Sc2Zr4C3S3 (space group C2/c) / r2SCAN meta-GGA / plasma frequency 3.71 eV / r.m.s. Fermi speed 4.69 ×10⁵ m/s / interconnect figure of merit ρλ 17.6 ×10⁻¹⁶ Ω m² / lowest Drude plasma frequency 1.06 eV / largest principal plasma frequency 4.50 eV / resistivity–mean free path product along the best axis 12.1 ×10⁻¹⁶ Ω m²
Y2AcS4 (space group Cmcm) / r2SCAN meta-GGA / plasma frequency 2.52 eV / r.m.s. Fermi speed 4.80 ×10⁵ m/s / interconnect figure of merit ρλ 42.2 ×10⁻¹⁶ Ω m² / lowest Drude plasma frequency 1.55 eV / largest principal plasma frequency 3.70 eV / resistivity–mean free path product along the best axis 22.0 ×10⁻¹⁶ Ω m²
Y6Mg23Pt (space group Fm-3m) / r2SCAN meta-GGA / plasma frequency 2.29 eV / r.m.s. Fermi speed 2.42 ×10⁵ m/s / interconnect figure of merit ρλ 25.2 ×10⁻¹⁶ Ω m²
Zr2TiRu5B2 (space group P4/mbm) / r2SCAN meta-GGA / plasma frequency 3.39 eV / r.m.s. Fermi speed 3.33 ×10⁵ m/s / interconnect figure of merit ρλ 15.8 ×10⁻¹⁶ Ω m² / lowest Drude plasma frequency 3.29 eV / largest principal plasma frequency 3.58 eV / resistivity–mean free path product along the best axis 13.2 ×10⁻¹⁶ Ω m²
NiZn3 (space group I4/mmm) / r2SCAN meta-GGA / plasma frequency 6.92 eV / r.m.s. Fermi speed 8.24 ×10⁵ m/s / interconnect figure of merit ρλ 8.81 ×10⁻¹⁶ Ω m² / lowest Drude plasma frequency 6.47 eV / largest principal plasma frequency 7.13 eV / resistivity–mean free path product along the best axis 8.64 ×10⁻¹⁶ Ω m²
Ba2In4GaGe3 (space group P-4m2) / r2SCAN meta-GGA / plasma frequency 4.62 eV / r.m.s. Fermi speed 9.02 ×10⁵ m/s / interconnect figure of merit ρλ 22.4 ×10⁻¹⁶ Ω m² / lowest Drude plasma frequency 0.85 eV / largest principal plasma frequency 5.63 eV / resistivity–mean free path product along the best axis 15.2 ×10⁻¹⁶ Ω m²
LaMnFeC2 (space group I-4m2) / r2SCAN meta-GGA / plasma frequency 3.65 eV / r.m.s. Fermi speed 4.11 ×10⁵ m/s / interconnect figure of merit ρλ 16.4 ×10⁻¹⁶ Ω m² / lowest Drude plasma frequency 2.67 eV / largest principal plasma frequency 4.05 eV / resistivity–mean free path product along the best axis 13.4 ×10⁻¹⁶ Ω m²
MgTi2Al2 (space group P4/mbm) / r2SCAN meta-GGA / plasma frequency 1.94 eV / r.m.s. Fermi speed 1.63 ×10⁵ m/s / interconnect figure of merit ρλ 23.7 ×10⁻¹⁶ Ω m² / lowest Drude plasma frequency 1.55 eV / largest principal plasma frequency 2.56 eV / resistivity–mean free path product along the best axis 15.1 ×10⁻¹⁶ Ω m²